{"formula": "the aqueous cleavage of the Si-C bond of Si(OH)3-C(SiH3)3 (a cluster model of SiC or SiCO) by acid hydrolysis with H3O⁺", "case": "3 further explicit waters, etchant at 1 mol/L, an alternative to the lowest path found, direct path with no adduct", "xc": "ωB97M-V/C-PCM//B3LYP-D4", "remark": "this method missed its lab check; probably too high, as the hydronium must stay beside the bond", "Gibbs energy barrier at 25 °C (largest rise from the reactants or any minimum reached first) [kJ/mol]": 207.0}